Calculated properties

Cu2GaAlO4 (space group P-3m1), (11-20) surface, 7.3 Å film by GGA-PBE => CBM depth below vacuum 3.71 eV
Ge₃SSeTe (space group P3m1), (112̄0) surface plane, slab thickness = 5.9 Å by WC => CBM depth below vacuum 4.12 eV
SnGe₂SeTe₂ (space group Cm), (010) surface plane, slab thickness = 10.4 Å by PW91 => CBM depth below vacuum 4.16 eV
As (arsenic), Se on a lattice site in a sheet, at an equibiaxial in-plane strain of +2%, 1 of every 32 replaced by HSE06+D3(BJ) => CBM depth below vacuum 3.81 eV
BeGeAs₂ (space group R3m), (112̄0) surface plane, slab thickness = 9.7 Å by RPBE => CBM depth below vacuum 4.71 eV
Al₄PAsSb₂ (space group R3m), (112̄0) surface plane, slab thickness = 6.3 Å by GGA-PBE => CBM depth below vacuum 4.94 eV
InAl2P3 (space group Imm2), (100) surface, 4.0 Å film by r²SCAN => CBM depth below vacuum 3.58 eV
SiGe (space group Imm2), (010) surface plane, H-passivated thin film, t = 6.5 Å by RPBE => CBM depth below vacuum 3.70 eV
PbSnSSe (space group R3m), (11-20) surface, 8.5 Å film by HSE06@PBE => CBM depth below vacuum 3.39 eV
SrS (strontium sulphide), film, in (001) orientation,, thickness t ≈ 9 Å by PBE+D3(BJ) => CBM depth below vacuum 1.99 eV
LaLuO3, (11-20) film, about 8 Å thick (on the ordered crystal's own axes), with Al for the outermost La by GGA-PBE => CBM depth below vacuum 2.96 eV
MgSiO₃ (magnesium metasilicate) (space group C2/m), (100) surface plane, slab thickness = 20.7 Å by GGA-PBEsol => CBM depth below vacuum 3.24 eV
MgO (magnesia) (space group Fm3̄m), (001) surface plane, slab thickness = 4.2 Å by PBE+D3(BJ) => CBM depth below vacuum 1.96 eV [expt.: MgO (rocksalt, Fm-3m): electron affinity 0.85 eV (300 K)]
ZnCdO₂ (space group P4/mmm), (110) surface plane, slab thickness = 9.0 Å by r2SCAN+D4 => CBM depth below vacuum 4.35 eV
Na₃Cl₂I (space group P3̄m1), (101̄0) surface plane, slab thickness = 11.0 Å by vdW-DF2 => CBM depth below vacuum 2.89 eV
diamond cubic silicon, (111) surface plane, H-passivated thin film, t = 18.9 Å by HSE => CBM depth below vacuum 3.63 eV
CaZrNP (space group R3m), (112̄0) surface plane, slab thickness = 5.3 Å by GGA-PBE => CBM depth below vacuum 2.89 eV
Ca₂SnO₄ (calcium orthostannate) (space group Pbam), (100) surface plane, slab thickness = 8.6 Å by LDA => CBM depth below vacuum 4.02 eV
Pb2SSe (space group P4/mmm), (110) surface, 12.2 Å film by r²SCAN => CBM depth below vacuum 3.20 eV
InAlPSb (space group R3m), (112̄0) surface plane, slab thickness = 8.5 Å by GGA-PBE => CBM depth below vacuum 3.99 eV
wurtzite GaAs (space group P63mc), (10-10) surface, 3.5 Å film by LDA => CBM depth below vacuum 3.69 eV [expt.: GaAs (F-43m): electron affinity 4.07 eV (p-type)]
Si₃C (space group P3m1), (112̄0) surface plane, slab thickness = 8.4 Å by GGA-PBEsol => CBM depth below vacuum 4.59 eV
LiBiSeTe (space group Pmn2₁), (100) surface plane, slab thickness = 4.5 Å by optB88-vdW => CBM depth below vacuum 3.74 eV
Cd₅S₃SeTe (space group R3m), (112̄0) surface plane, slab thickness = 6.4 Å by GGA-PBE => CBM depth below vacuum 3.66 eV